First-principles data

LDA predicts that GaAlNSb (space group R3m) (remark: doubtful) has a mean Fermi velocity of 9.215 10⁵ m/s.